{"compound": "YScTa2O8", "space_group": "P2", "system": "+1.6% (001) biaxial strain, out-of-plane dimension fixed", "method": "GLLB-SC", "remark": "doubtful", "electron band mass [m_e]": 2.68}
{"compound": "AlCu", "space_group": "R-3m", "method": "r2SCAN", "D(E) averaged from about 0.2 eV below to about 0.2 eV above E_F [states/eV per atom]": 0.311, "⟨v_F⟩ [10⁵ m/s]": 9.537}
{"compound": "chalcopyrite copper indium disulfide", "system": "uniaxial strain ε = +1.5% along [110]", "method": "WC", "strain energy per atom [meV atom⁻¹]": 1.023, "uniaxial stress σ (positive in tension) [GPa]": 1.032}
{"compound": "In4PSb3", "space_group": "Cm", "system": "biaxially strained by +1.6% in the (010) plane", "method": "PET-OMAD-S+D3(BJ) (machine-learned potential)", "mean atomic volume [A^3/atom]": 32}
{"compound": "Hf3SnS8", "space_group": "P2/m", "method": "PBE+D3(BJ)", "mean atomic volume [A^3/atom]": 22}
{"compound": "Hg2PbSe2Te", "space_group": "Immm", "method": "PBE", "D(E) averaged from about 0.2 eV below to about 0.2 eV above E_F [states/eV per atom]": 0.316}
{"compound": "Cu2InGaO4", "space_group": "Pmma", "method": "PBE", "remark": "doubtful", "directional harmonic mean hole mass ⟨1/m_h*⟩⁻¹ [m_e]": 2.986}
{"compound": "NaCl (common salt)", "system": "at the lattice parameters of AgCl", "observed": "unstrained NaCl (Fm-3m): band gap 8.9 eV", "method": "PBE+D3", "calculated bandgap energy [eV]": 5.3}